Computed values

compound; symmetry; method; V/N [Å3/atom]
Be7B2C3; No. 160; r2SCANh; 6.7
Mo3S7; No. 2; r2SCAN+rVV10; 19.4
monoclinic samarium oxymolybdate; -; r2SCANh; 13.4
Ca3WInAs5; No. 8; r²SCAN; 25.0
PbSe3; P-421m; r²SCAN; 26.1
Mg5B4; No. 71; r²SCAN; 13.5
MoCuSi2; No. 12; r²SCAN; 12.9
Sr2NiRhO6; No. 87; r2SCAN+U; 12.0
AlO(NO3); P21; r²SCAN; 15.3
Bi2Sn2O5; No. 14; r2SCAN+rVV10; 15.9
CaZnSnN2; P21/m; r²SCAN; 14.7
CuSi2; No. 225; r²SCAN; 14.7
Ti3CrCo4Si4; No. 6; r²SCAN; 12.6
BaYNiO4; No. 12; HSE; 13.3
WSbO5; No. 1; r2SCAN+rVV10; 12.9
ScInSe3; P2/c; r2SCAN+rVV10; 24.9
Sc3ZrN; P2/m; r²SCAN; 19.1
Sr2LaCoO5; No. 51; HSE; 13.7
1T-NbS2; P-3m1; optB86b-vdW; 19.0
V2CuSn; No. 11; r²SCAN; 15.1
AlMoO3; No. 148; r2SCAN+U; 10.2
NbCu4; No. 194; r²SCAN; 13.2
Sn2C; No. 164; r²SCAN; 28.2
BAsO3Se; No. 4; r2SCAN+rVV10; 16.6
Au2SnO4; No. 38; r2SCAN+rVV10; 14.2
TiSnSi; No. 43; r²SCAN; 17.5
GdPaO4; No. 166; r²SCAN; 13.3
NaCoTaO4; No. 143; r2SCAN+U; 11.9
PdGeS3; No. 12; rev-vdW-DF2; 21.6
AlZrMoS5; No. 160; r2SCAN+rVV10; 19.6
Mn5Al2Si3; No. 47; r²SCAN; 12.7
Sr2Y2Se5; No. 55; r²SCAN; 29.2